First-principles data

Q: What does PBE give for SmAsS (space group Pnma)?
A: The density is 6.46 g/cm3, the signed distance to the hull of all other phases (positive above) is -89 meV per atom and the Fermi-level density of states is 0.01 per eV per atom.